According to r²SCAN, BaNbF6 (P-1) has an electron band mass of 15.00 mₑ.
At the r2SCAN+rVV10 level, MnCaSrSe3 (Cmcm, orthorhombic) shows an electron band mass of 0.64 mₑ.